At the r²SCAN+rVV10//rev-vdW-DF2 level, the reaction 2 Co(acac)3(g) + 11 SiCl4(g) → Co2Si(s) + 10 SiCl2(g) + 9 C2H2(g) + 12 CO(g) + 24 HCl(g) (acac: acetylacetonate) (remark: this method missed its lab check, putting depositions too far uphill) shows a ZPE-uncorrected reaction energy (electronic energies only) of 81.84 eV, a free energy of reaction, ΔGr, at 200 °C and a partial pressure of 1 bar for each gas of 45.11 eV, a free energy of reaction, ΔGr, at 300 °C and a partial pressure of 1 bar for each gas of 38.44 eV and a free energy of reaction, ΔGr, at 400 °C and a partial pressure of 1 bar for each gas of 31.78 eV. At the ωB97M-V/SMD//B3LYP-D4 level, the cleavage by aqueous HF of the Hf–N bond in a Hf(OH)₃-NHHf(OH)₃ cluster modeling the oxidized surface of hafnium nitride (3 further explicit waters, etchant at 1 mol/L, a path on which the metal first binds the new group) (remark: this method missed its lab check; includes the metal's uptake of water; the metal may hold too few waters; forms with a further bridge, which can be much lower, were left out) shows a Gibbs free energy of the intermediate (bond intact, new non-water ligand on the metal) relative to the separated reactants at 25 °C of -219.7 kJ/mol. According to GGA-PBEsol, the band of the O-H stretch of OH bonded to Ru and Si (one mode per cell) at the reacting site after the step O-Ru(C5H5)* + HCOOH → O-Ru(O2CH)* + CpH (earlier: RuCp2 binds at O-H and loses Cp as CpH) on α-cristobalite SiO2(101) with 4.9 single silanols per nm² (1.6 nm² cell) (remark: not checked against measurements; the product may have lower forms) has an IR intensity per cell with the field normal to the surface of 29 km/mol. At the RPBE ΔSCF on r²SCAN+rVV10 geometries level, a Cl atom (bonded to Ta, and to Ir of the surface; one of 4 alike) of intact adsorbed TaCl5 on bare Ir(111) (coverage 0.98 per nm²) (remark: not checked against measurements) shows a ΔEB(Cl 2p3/2) + Φ(adsorbate-free surface), relative to the average over 5 Cl bonded to Ta in gaseous TaCl₅ of -2.19 eV. According to r²SCAN on r²SCAN+rVV10 geometries, a free-standing (112) slab of tetragonal (P42/nmc) HfO₂ with 8 cation layers (indexed on a 3.6 × 3.6 × 5.2 Å cell, with 3 NH3 taken up on each face per 36 Å² cell) (remark: not checked against measurements; the film left that phase as it relaxed, and what it became depends on the search) has a slab energy in excess of the bulk crystal and free NH₃ at 0 K, divided by the total area of both surfaces of 0.000 J m-2. At the LAK on r²SCAN geometries level, an O atom (bonded to 2 In and 1 Ga; 3.57 Å from the defect) at an O vacancy (charge +2; the missing O was bonded to 4 In; nearest metals In at 2.2 Å, In at 2.4 Å, In at 2.6 Å, In at 2.7 Å and In at 3.5 Å) in a-In-Ga-O (cation ratio In:Ga = 2:1) (remark: such values missed their lab check; a learned potential made the glass) shows a ¹⁷O quadrupole coupling constant (C_Q) of 5.07 MHz. At the harmonic transition-state theory on r²SCAN+rVV10//rev-vdW-DF2 level, the reaction Rh(EtCp)(cod)* → Rh(cyclo[CH2CH2CHCHCH2CHCHCH])(EtCp)* + H* on Rh(111) (cod: 1,5-cyclooctadiene) (remark: the same calculation in rev-vdW-DF2 missed its lab check on barriers; an adsorbate's ring lies on the surface, and has nearly left its metal; the slab's lower magnetic state isn't used) shows a log10 of the backward rate constant in site⁻¹ s⁻¹ at 300 °C and unit coverages of -11.1. According to rev-vdW-DF2, a bilayer of GaSe-type In2SSe (S-In-In-Se from the bottom) midway between AbbA BccB and AbbA CaaC stacking (sites lettered from the bottom, anions in capitals) (remark: not checked against measurements) has an electrostatic potential offset between vacuum plateaus (top minus bottom) of 411.5 mV. According to r²SCAN on HSE06 geometries, O on N's site next to Si on B's site in h-BN in P63/mmc (at the measured lattice, charge +1, spin 1/2, about Cs symmetry, nucleus: B with 3 N at 1.44 to 1.46 Å, 3.13 Å from the atom with the most spin) (remark: in a test radical the isotropic part was over 25% off the all-electron value) has an a_iso(¹¹B) of -0.75 MHz and a dipolar hyperfine coupling T of ¹¹B (A∥ = a_iso + 2T) of 1.02 MHz. According to HSE, a Zn-on-Ti substitution in rutile (TiO₂) (net spin 1 μB at charge -1 and 0 μB at charge -2) (remark: one charge is never the lowest (negative U); depends on the cell's size; the host also self-traps holes; such energies were too low in their lab check) has an E_abs for hole photoemission to the valence band from q = -1 (vertical) of 1.81 eV. At the r²SCAN on r²SCAN+rVV10 geometries level, a C atom (in C4H11O3P; bonded to 3 H and C) of reacted BuPO3H2 (bonded to the surface, from which Cl came loose) on Cl/Si(100)-(2×1) (1 ML, one Cl per dimer atom) (coverage 0.42 per nm²) (remark: other products may be lower) shows a C Bader charge (ground state) of -0.03 e, a q_Bader(C) with the core hole (hole charge included) of -1.11 e and a Bader electron gain ΔN of the adsorbate in response to core ionization (overestimates the transferred charge) of 0.06. According to HSE06-D3(BJ)//r²SCAN+rVV10, the etch step (*C)2SiF2 + HF(g) + H2O(g) → (*C)SiF3 + *CH + H2O(g) (HF breaking the Si-C back bond, with H2O as the proton's relay; once the site has reacted with 1 HF) on H/4H-SiC(0001) at a coverage of one H on every surface Si site (0.98 nm² cell) (remark: r2SCAN+rVV10 missed its lab check on barriers; a lower path may exist; on the hexagonally stacked one of this polytype's two terraces; other bonds change too) has an Ea,rev (from adsorbed products) of 2.49 eV. According to r²SCAN on r²SCAN+rVV10 geometries, a C atom (bonded to O and 2 C, and to 2 Ta of the surface) of intact adsorbed acetylacetone (enol) on bare Ta(110) (coverage 0.81 per nm²) has a C Bader charge (ground state) of 0.09 e, a q_Bader(C) with the core hole (hole charge included) of -0.70 e and a Bader electron gain ΔN of the adsorbate in response to core ionization (overestimates the transferred charge) of 0.74. At the optB88-vdW//rev-vdW-DF2 level, the elementary step SiBrCH₃* + * → CH₃* + SiBr* on Mo(110) (remark: not checked against measurements) shows a ΔE_rxn (species adsorbed separately) of -0.76 eV. At the harmonic transition-state theory on RPBE//rev-vdW-DF2 level, the bond-breaking step Si(CH₃)₂* → SiCH₃* + CH₃* on η2-CuAl(001) (b < c < a) terminated in Al/Cu shows a log₁₀ of the forward rate constant kf (s⁻¹) at 200 °C of 3.0, a log₁₀ of the forward rate constant kf (s⁻¹) at 300 °C of 4.7, a log₁₀ of the forward rate constant kf (s⁻¹) at 400 °C of 5.9 and a log10 of the backward rate constant in site⁻¹ s⁻¹ at 300 °C and unit coverages of 0.4. At the HSE level, Nb on W's site beside O on Se's site in free-standing monolayer 2H-WSe₂ (remark: such values missed their lab check) shows an acceptor level (0/1−) above Ev of 0.57 eV, an acceptor level (0/1−) below Ec of 1.50 eV and a Fermi-level position of the 0/-1 charge-state transition, with the vacuum level as zero of -4.90 eV. According to optB88-vdW on rev-vdW-DF2 geometries, an ordered monolayer of the alcohol C18H38O (R-OH → RO* + H*, R = octadecyl, H* on a surface anion) on bare monoclinic ZrO2(001) (2.48 molecules per nm², 2 per cell) (remark: not checked against measurements; the surface may rebuild to a lower form) has a reaction energy per molecule relative to the uncoated surface and gas-phase molecules (negative = favorable) of -4.02 eV. According to LC-ωPBE-D3(BJ)/SMD//B3LYP-D4, Ti-O bond breaking by HCl(aq) in TiO₂ modeled as a TiF₃-OTi(OH)₃ cluster (3 further explicit waters, etchant at 1 mol/L, its parts already together, a path on which the metal first binds the new group) (remark: this method missed its lab check; the metal has fewer neighbors than in many solids, so may react far more easily than its film; the metal may hold too few waters; ωB97M-V's barriers on metals are below measured ones; forms with a further bridge, which can be much lower, were left out) has a decadic logarithm of the Eyring–Polanyi rate per bond in s⁻¹ at 25 °C with the pre-formed etchant complex at 1 mol dm⁻³ of 1.9. According to r²SCAN, a C_3≡Si• defect near the interface of SiO₂ on the polar faces of 4H-SiC (0.8 Å into the 4H-SiC from interface 1, the Si face, (0001), of 4H-SiC against SiO2, total charge 0, reaction: among the atoms of Si-H + H2S, a step that breaks Si-H and S-H and forms Si-H, Si-S and O-H) (remark: one path at one site in one model; a more direct path may be much lower; only H's modes are counted; not checked against measurements) has a forward-barrier shift from zero-point motion with hydrogen of -0.069 eV, a change in forward barrier height due to zero-point energy, deuterated of -0.049 eV, a ΔZPE of the reverse barrier with hydrogen of -0.107 eV, a ZPVE correction to the reverse reaction barrier with D of -0.076 eV, a ZPE correction to the reaction energy (H) of 0.038 eV and a ZPE correction to the reaction energy (D) of 0.027 eV. At the optB88-vdW on rev-vdW-DF2 geometries level, an ordered monolayer of the aminosilane C10H17NSi (O-H* + R-SiMe2(NMe2) → O-SiMe2R* + HNMe2, R = phenyl) on hydroxylated wurtzite ZnO(0001), with 5.6 bridging OH per nm² (remark: not checked against measurements; the polar slab has an unscreened field; a small difference, which magnifies errors; at one density or more, includes a rearrangement of the surface) shows a ΔE_rxn per additional molecule for a coverage change from 2.22 to 2.77 nm⁻² (exothermic if negative) of -0.9 eV. According to optB88-vdW//rev-vdW-DF2, CN at Ni-terminated Ni₂Si(100) (δ phase, b < a < c axis convention) precovered by 7.6 Si per nm² (1.05 nm² cell) (remark: the same calculation in rev-vdW-DF2 missed its lab check on clean surfaces) has a ΔE_form with CH₄, NH₃ and H₂ gases as the energy reference of 2.49 eV and a change in adsorbate binding energy from the clean surface (positive = weakened, negative = strengthened) of 0.61 eV. At the HSE06 on r²SCAN+rVV10 geometries level, centrosymmetric orthorhombic (Pbcn) Hf₀.₅Zr₀.₅O₂ with Y dopants on 6.25% and Ta dopants on 6.25% of the metal sites (clamped to the polar phase's (001) plane at 0% biaxial strain, in its own lowest orientation, one quasi-random Hf14Zr14Y2Ta2O64 cell) (remark: not checked against measurements) shows a calculated Eg (counting any defect levels) of 5.77 eV. According to LDA on r²SCAN+rVV10 geometries, an M-phase (P21/c) Hf₀.₅Zr₀.₅O₂ (001) film with 6 layers of metal ions and vacuum on both sides (Hf and Zr in alternate planes, 2×1 cell, bare, doped with 2 Gd for Hf and 1 O vacancy per 53 Å² cell, dopants in the middle layers) (remark: not checked against measurements) has a dissolution energy of bixbyite Gd₂O₃ with displaced host cations forming monoclinic HfO₂ of 0.445 eV per Gd. At the r²SCAN level, Si2N2O in Cmc21 (sinoite structure, axes c < b < a, in tension along [010], other stresses relaxed) shows a [100] lateral strain at a longitudinal tensile strain of 30% of -7.8 %, a [100] lateral strain at a longitudinal tensile strain of 31.2% of -7.9 %, a [100] lateral strain at a longitudinal tensile strain of 31.9% of -7.9 % and a [100] lateral strain at a longitudinal tensile strain of 32.5% of -7.8 %.